Simulation summary

Within r²SCAN+rVV10, the band of the torsion of CH3 bonded to C (mixed with the skeletal bend at N bonded to two C and Hf; 2 modes per cell) at the reacting site after the step Si-H* + Hf(NEt2)4 → Si-Hf(NEt2)3* + HNEt2 on Si(100)-(2×1), with one H on each dimer atom (1.2 nm² cell) (remark: the product may have lower forms; less sure, as it couples to atoms that were held) is found to have a share of the named motion in the band of 37 %.
A Ga atom (bonded to 4 O; 3.20 Å from the defect) at an O vacancy holding one H (charge +1; as H on metal; the missing O was bonded to 3 Ga; nearest metals Ga at 1.9 Å, Ga at 2.2 Å, Ga at 2.2 Å, Ga at 3.2 Å and Ga at 3.4 Å) in am-Ga2O3 was studied in r2SCAN meta-GGA (remark: such values missed their lab check; a learned potential made the glass), where its quadrupole coupling C_Q of ⁷¹Ga equals -16.8 MHz and its field-gradient asymmetry η equals 0.41.